According to PBEsol ΔSCF on r2SCAN+rVV10 geometries, an F atom (bonded to Xe) of intact adsorbed XeF2 on hydroxylated m-HfO2(001) slab with 7.6 bridge-bonded OH per nm² of surface (adsorbed at an areal density of 0.95/nm²) (remark: not checked against measurements; at best metastable, as a reacted form is lower; less sure, as electrons probably drifted into a level that the hole pulls down) has an EB(F 1s) − EB(F 1s, F bonded to Xe in XeF2 gas) of -1.28 eV.

At the optB88-vdW//rev-vdW-DF2 level, MoO2Cl2(ads) → MoOCl2(ads) + O(ads) on Mo(321) at a B precoverage of 16.2 nm⁻² (1.11 nm² surface supercell) (remark: the same calculation in rev-vdW-DF2 missed its lab check on clean surfaces' barriers; it may split as it lands; the search may have missed a lower arrangement of the layer) shows an activation energy from the adsorbed reactant of 1.14 eV.

At the HSE06 on r2SCAN geometries level, Fe substituting for Ga at the As-core vacancy-type Frank partial dislocation in GaAs in No. 216 (partial with b = 1/3⟨111⟩ bounding a (111) stacking fault, ξ ∥ ⟨110⟩, lowest-energy core of those found, 1 defect per 16.0 Å of line length) (remark: the same calculation in r2SCAN missed its lab check in Si) shows a dislocation binding energy of the defect with charge 0, positive if attractive of 0.79 eV.

According to RPBE//rev-vdW-DF2, Hf(HN(CH3)2)(N(CH3)2)(NH2)Cp adsorbed on Hf/N-terminated HfN(100) (remark: the same calculation in rev-vdW-DF2 missed its lab check; some starts fell apart, so it may be short-lived) has a formation energy relative to Hf(s), CH4(g), NH3(g) and H2(g) of 9.19 eV.

At the RPBE//rev-vdW-DF2 level, the Zr(CH3)F3* → ZrF3* + CH3* step on Al-terminated D0₂₃ ZrAl3(110) shows an activation energy from the adsorbed reactant of 0.64 eV.

At the HSE06 on r2SCAN geometries level, an O atom (bonded to 2 In and 2 Zn; 2.45 Å from the defect) at an O vacancy (charge +2; the missing O was bonded to 3 In and 1 Zn; nearest metals In at 2.3 Å, In at 2.3 Å, In at 2.4 Å, Zn at 2.8 Å and Zn at 3.3 Å) in amorphous InGaZnO_x (In/Ga/Zn molar ratio 2/1/3) (remark: such values missed their lab check; a learned potential made the glass) shows an oxygen-17 quadrupolar coupling C_Q of -3.28 MHz.

According to optB88-vdW//rev-vdW-DF2, CHOH adsorbed on Ru(10-15) precovered with p-cymene at 0.6 molecules per nm² (1.69 nm² cell, cymene: p-cymene) (remark: the same calculation in rev-vdW-DF2 missed its lab check on clean surfaces; the search may have missed a lower arrangement of the layer) has an energy of formation from CH4(g), H2O(g) and H2(g) of 0.79 eV.

According to HSE06 on r2SCAN geometries, an In atom (bonded to 5 O; 2.80 Å from the defect) at interstitial H (charge +1; as a hydroxyl; nearest metals Ga at 2.4 Å, Ga at 2.4 Å, In at 2.8 Å, In at 2.9 Å and Ga at 3.0 Å) in a-InGaO (In:Ga = 1:1) (remark: such values missed their lab check, which had only other elements; a learned potential made the glass; includes a lasting rearrangement of the glass) has a ¹¹⁵In quadrupolar coupling constant C_Q of 135 MHz.

At the r2SCAN on HSE06 geometries level, O(i)-Hf(La) in A-La2O3 (charge +2, spin 1/2, about C1 symmetry, nucleus: La with 7 O at 2.35 to 2.75 Å, 2.75 Å from the atom with the most spin) (remark: the isotropic part lacks core polarization) shows a ¹³⁹La isotropic hyperfine coupling constant of -25.4 MHz and a lanthanum-139 axial hyperfine parameter b (with A∥ = a + 2b) of -1.45 MHz.

At the rev-vdW-DF2 level, the reaction TiCp2* → Ti(Cp)* + (Cp)* on Si-terminated C49-TiSi2(021) (axes a < c < b) (remark: this method missed its lab check; the surface itself rearranges) shows an activation energy from the adsorbed reactant of 0.79 eV.

At the DD-RSH-CAM level, Cr(i) in ordered AlSb0.125As0.875 in No. 216 (alloy with an ordered atomic arrangement) (remark: a lower state may be missing; a charge may not be stable; this method missed its lab check on levels) shows a ZPL (e⁻ capture at q = +2) of 1.51 eV, a relaxation energy for electron capture in charge state +2 of 0.25 eV, a photoluminescence peak energy for radiative recombination of a conduction-band electron with the defect in charge state +2 of 1.27 eV and an emission bandwidth at 300 K for electron capture by a center of charge +2 of 0.28 eV.

According to transition-state theory on PBEsol with r2SCAN+rVV10's prefactor, a lone Cr adatom at a step of Al(100) whose edge runs along a close-packed row (remark: the same calculation in r2SCAN+rVV10 missed its lab check on barriers; the prefactor is assumed, and may be tenfold off) has an exchange-mediated step-descent rate per path, 25 °C of 1.5e+09 s⁻¹, an exchange-mediated step-descent rate per path, 100 °C of 7.6e+09 s⁻¹, an exchange-mediated step-descent rate per path, 250 °C of 4.7e+10 s⁻¹ and an exchange-mediated step-descent rate per path, 400 °C of 1.3e+11 s⁻¹.

According to r2SCAN+rVV10, GaEt3 adsorbed on W(110), with half a layer of O in threefold hollows (2×1) (adsorbed as the whole molecule, 0.88 per square nanometre) has a shortest interfacial Ga-O bond, adsorbate Ga to substrate O of 2.26 Å, a largest Ga-C bond length change, adsorbed minus free molecule of 0.032 Å and a largest C-H bond length change, adsorbed minus free molecule of 0.029 Å.

According to r2SCAN+rVV10, the ligand transfer F* + GaCl3 → Cl* + GaFCl2, which hands Cl to a top Si atom (originally bonded to 3 O and 1 F) on amorphous SiO2 with 4.1 F per nm² (1.45 nm² cell) (remark: this method missed its lab check on barriers; one patch of a glass that a learned potential made; the surface is metastable, as it has a lower form) has an Ea from the adsorbed state of 1.23 eV, a transition-state energy relative to the separated reactants of 0.53 eV, a backward barrier from the adsorbed product state of 0.64 eV and an overall energy barrier, desorption included (largest energy rise from any state to any later state) of 1.62 eV.

At the RPBE//rev-vdW-DF2 level, the reaction Ru(EtCp)2* + H* → Ru(EtCp)* + EtCpH* on Al-terminated RuAl(100) precovered with 13.6 H per nm² (1.61 nm² cell, EtCpH: 1-ethylcyclopentadiene) (remark: only an estimate, as no saddle converged) shows an E_act vs. separately adsorbed reactants of 1.87 eV.

According to r2SCAN ΔSCF on r2SCAN+rVV10 geometries, a surface Ti atom (bonded to 6 O; 1.5 Å below the adsorbate-free surface's top heavy atom) beside intact adsorbed SiF4 on (001)-oriented anatase TiO2 after surface hydroxylation (4.7 × 10¹⁴ terminal OH groups/cm²) (adsorbed at an areal density of 0.78/nm²) (remark: its lab check passed, but had no case like this; the real surface's full reconstruction is left out; less sure for a transition metal in a compound) has a ΔEB(Ti 2p3/2) relative to the substrate line of -0.05 eV, an initial-state component of the Ti 2p3/2 binding energy shift with respect to the substrate line of -0.34 eV and a screening component of the substrate-referenced titanium 2p3/2 binding-energy shift of 0.29 eV.

At the CCSD(T)//ωB97X-D3(BJ) level, the gas-phase protolysis Ti(CH3)Cl3 + CH3OH → Ti(CH3O)Cl3 + CH4 (remark: the same calculation in ωB97M-V missed its lab check on activation energies; its basis overbinds saddles with such heavy atoms, so the barrier is probably too low) shows a 298 K activation enthalpy for the singlet channel measured from the separated-reactant asymptote of 32.8 kJ/mol.

At the r2SCAN level, V(O)-W(Hf) in ordered Hf0.5Zr0.5O2 in No. 7 (ordered alloy, lowest-energy configuration for each charge state) (remark: not checked against measurements) shows a (+4/+3) transition level above the valence band of 2.34 eV, a linear pressure coefficient of ε(+4/+3) − E_VBM of -17 meV/GPa and a pressure coefficient of the depth of the (+4/+3) charge transition level below the conduction band edge of 30 meV/GPa.

At the LAK on r2SCAN geometries level, a Ga atom (bonded to 5 O; 3.06 Å from the defect) at an O vacancy holding one H (charge -1; as H on metal; the missing O was bonded to 3 Ga; nearest metals Ga at 1.7 Å, Ga at 1.7 Å, Ga at 2.0 Å, Ga at 3.3 Å and Ga at 3.3 Å) in amorphous Ga2O3 (a-Ga2O3) (remark: such values missed their lab check; a learned potential made the glass; metals trap two of the electrons) shows a ⁷¹Ga quadrupole coupling constant (C_Q) of -15.2 MHz.

According to PBEsol + defect scattering theory, V(Mo)-N(i) in Al8Mo3 in No. 12 (Mo vacancy at the 4i site, β = 101°) (remark: not checked against measurements; only the initial slope, as a whole at.% may add far less; may not be converged with the cell's size; may not be converged with the k-points) has an average residual resistivity per at.% over crystal directions, dilute limit of 4030 μΩ cm per at.%.

According to HSE06 ΔSCF on r2SCAN geometries, an O atom (of a hydroxyl; neighbours In at 2.13 Å (which has 5 O), Zn at 2.25 Å (4 O), In at 2.28 Å (6 O); H at 1.018 Å; 1.02 Å from the defect) at interstitial H (charge +1; as a hydroxyl; nearest metals In at 2.5 Å, In at 2.6 Å, Zn at 2.7 Å, In at 2.8 Å and Zn at 2.9 Å) in a-InZnO (In:Zn = 2:1) (remark: a learned potential made the glass; without the cell's charged background, about 0.2 eV higher per unit of positive charge) has an O 1s core-level binding energy shift relative to the O average in the defect-free film of 1.44 eV.

According to DD-PBE0 on HSE06 geometries, V(C)-V(C) in cubic diamond (C) (charge -1, spin 1/2, about Cs symmetry, nucleus: C with 4 C at 1.54 to 1.55 Å, 2.46 Å from the atom with the most spin, mean of 2 alike) (remark: may be spin-contaminated) has an isotropic HFCC for ¹³C of 25.8 MHz, a b(¹³C) (where A∥ = a + 2b) of 3.35 MHz and a Voronoi atomic spin population ρ of 0.026 electrons.

According to r2SCAN, an In atom (bonded to 5 O; to 6 O without the defect; 2.13 Å from the defect) at an O vacancy with one H 3.4 Å away (charge -1; as H on metal; the missing O was bonded to 1 In, 1 Ga and 2 Zn; the metals nearest to the vacant site are In at 1.4 Å, In at 2.1 Å, In at 2.1 Å, Zn at 3.0 Å and Ga at 3.4 Å) in amorphous InGaZnO_x (In/Ga/Zn molar ratio 4/2/3) (remark: such values missed their lab check, which had only other elements; a learned potential made the glass; metals trap two of the electrons, and in HSE06 such forms are almost never as stable as charge +1; the sign means little, as η is near 1) has a ¹¹⁵In quadrupolar coupling constant C_Q of 255 MHz and an electric field gradient asymmetry parameter of 0.94.

According to HSE06-D3(BJ)//r2SCAN+rVV10, the reaction Al(HCOO)* + 2 F* → Al vacancy + AlF2(HCOO)(g) at a top Al atom (originally bonded to 5 F) on α-AlF3 (11-20) surface (surface unit cell of 1.39 nm²) (remark: not checked against measurements) has an etch product desorption energy of 4.41 eV.

According to rev-vdW-DF2, MoO2Br2 adsorbed on Si-terminated tetragonal MoSi2(112) precovered with 8.1 Cl per nm² (1.24 nm² cell) (remark: the surface itself rearranges; an adsorbed state may be short-lived; the layer has a lower arrangement that the search missed; may include a further rebuilding of the surface) has a nearest-neighbour O_ads–Si_surf distance of 1.65 Å, a longest Mo-Br bond length in the adsorbate of 2.44 Å and a longest Mo-O bond length in the adsorbate of 1.90 Å.

According to r2SCAN, an O atom (bonded to 2 In and 2 Zn; 3.75 Å from the defect) at interstitial H (charge +1; as a hydroxyl; nearest metals Zn at 2.4 Å, Zn at 2.5 Å, Zn at 2.5 Å, Zn at 2.6 Å and In at 2.7 Å) in amorphous In-Zn oxide (In:Zn = 1:5) (remark: not checked against measurements; a learned potential made the glass; without the cell's charged background, about 0.2 eV higher per unit of positive charge; with the core hole its sign may differ) has an O 1s binding energy shift in the initial-state approximation, relative to the O mean in the pristine film of 0.01 eV and an initial-state chemical shift of the O 1s XPS binding energy from the same atom's defect-free value of -0.03 eV.

According to r2SCAN, a suspended (001)-oriented film, 1.14 nm in thickness, of TaP in No. 109 (asymmetrically terminated, 8 atomic layers with Ta topmost, top-side adsorbate: F (ordered, 9 atoms/nm²), temperature 300 K, transport axis: in-plane <100> with the larger conductance, atomic-sphere-projected) has a proportion of the total ballistic conductance G_bal in the fluorine adlayer of 2.2 %, a G_layer/G_total (ballistic, layer 1 from the top, Ta) of 44.5 %, a G_layer/G_total (ballistic, layer 2 from the top, P) of 1.3 %, a G_layer/G_total (ballistic, layer 3 from the top, Ta) of 15.9 %, a G_layer/G_total (ballistic, layer 4 from the top, P) of 1.8 % and a G_layer/G_total (ballistic, layer 5 from the top, Ta) of 12.4 %.

According to HSE06, H(i)-As(Ge) in rutile GeO2 in No. 136 (charge +1, spin 1/2, about C1 symmetry, nucleus: As with 6 O at 1.80 to 2.21 Å, part of the defect and with the most spin) (remark: this charge is never the stable one; the isotropic part lacks core polarization; in a test radical the isotropic part was over 25% off the all-electron value) has a principal HFCC A(⁷⁵As), smallest in magnitude of 7548 MHz, an arsenic-75 hyperfine tensor eigenvalue with the middle absolute value of 7558 MHz and a principal HFCC A(⁷⁵As), greatest in magnitude of 7662 MHz.

At the PBEsol ΔSCF on r2SCAN geometries level, an added Al atom (bonded to 3 O at 1.82 to 1.88 Å and 2 W at 2.69 to 2.92 Å; 0.6 Å outside the electrode's outer plane that the polarization points towards) at Al on W's site (0.6 Å outside the electrode's outer plane that the polarization points towards) in a stack of orthorhombic Hf0.5Zr0.5O2 between W(001) electrodes with 6.0 more O per nm² (remark: atoms' shifts narrowly missed their lab check; one small model of the interface; the stack has a lower, rebuilt form; the oxide's binding energies are probably too high) shows a Fermi-level-referenced Al 2p binding energy (calibrated with one measured line) of 73.86 eV.

According to PBEsol + Kubo-Greenwood, randomly distributed substitutional Si on Zr sites in ZrSi2 in No. 63 (Zr-site fraction 35%, overall site fraction 11.8/100, no phonons, direction-averaged) (remark: the lattice partly rebuilt itself on relaxing; not fully relaxed) has a residual resistivity ρ0 of 149 uOhm cm and a concentration-normalised residual resistivity of the defects of 13 μΩ cm per % of sites.

At the RPBE level, C_1 on Ni(100) (remark: not checked against measurements) shows an Eb of the adatom relative to the free atom (negative = bound) of -7.664 eV.

At the r2SCAN with half a core hole level, an O atom (of a hydroxyl; neighbours Ga at 1.87 Å (which has 4 O), In at 2.18 Å (6 O); H at 1.028 Å; 1.03 Å from the defect) at interstitial H (charge +1; as a hydroxyl; nearest metals Ga at 2.3 Å, Zn at 2.5 Å, Ga at 2.7 Å, In at 2.7 Å and Ga at 3.0 Å) in amorphous InGaZnO_x (In/Ga/Zn molar ratio 3/2/1) (remark: such values missed their lab check; a learned potential made the glass) shows a shift in the O K-edge absorption threshold with respect to the same atom without the defect of 1.54 eV and a ΔE_centroid (O K-edge XAS, relative to the same atom without the defect) of 1.64 eV.